Simulation summary

A defect pair of a silicon-on-carbon antisite defect and a silicon-on-carbon antisite defect in 4H-CSi (4H polytype, charge +1, spin 1/2, on the hexagonal site of C and the hexagonal site of C, about Cs symmetry, nucleus: Si with 4 C at 1.86 to 1.89 Å, 3.75 Å from the atom with the most spin, mean of 2 alike) was studied in DD-PBE0 on HSE06 geometries (remark: the isotropic part lacks core polarization), where its isotropic part of the ²⁹Si hyperfine tensor equals -2.88 MHz and its anisotropic ²⁹Si hyperfine constant b (A∥ = a + 2b) equals -0.73 MHz.

Within HSE, Bi on Si's site next to a vacancy of Si in diamond cubic Si (Fd-3m) (charge -1, spin 1, about C3v symmetry, nucleus: Si with 4 Si at 2.36 Å, 3.91 Å from the atom with the most spin, mean of 3 alike) (remark: the isotropic part lacks core polarization) is found to have an isotropic part of the ²⁹Si hyperfine tensor of -8.57 MHz and an anisotropic ²⁹Si hyperfine constant b (A∥ = a + 2b) of -1.44 MHz.